Computed values

When a neutral Hf vacancy (site 1 of 3) in Hf3ZrC2N2 (P4mm) (32-atom cell) is calculated with r2SCAN, the mean outward shift of the defect site's first shell of neighbours is 0.083 Å and the largest shift of a host atom is 0.130 Å.